Computed values

CaClI (C2/m) / EV93 / calculated smallest direct gap 4.570 eV
Sc2AlN3 (I4/mmm) / PBE0 / calculated smallest direct gap 2.188 eV
AtF3 (Cmcm) / TASK / calculated smallest direct gap 2.360 eV
BeCu2SnTe4 (I-4) / r2SCAN50+SOC / calculated smallest direct gap 3.246 eV
Li2CdSiSe4 (I-4), uniaxial strain ε = -1.6% along [100] / mBJ / calculated smallest direct gap 3.565 eV
Cd2Zn3S2Se3 (Imm2), +1.5% biaxial strain parallel to (001), zero out-of-plane strain / HSE06 / calculated smallest direct gap 1.944 eV
AgZnSbO4 (I-4), in the unit cell of AgZnPO4 / r2SCAN / calculated smallest direct gap 0.968 eV
CsK2RbAu2P2 (Pm), under biaxial strain of -2% in the (001) plane / DD-RSH-CAM / calculated smallest direct gap 1.896 eV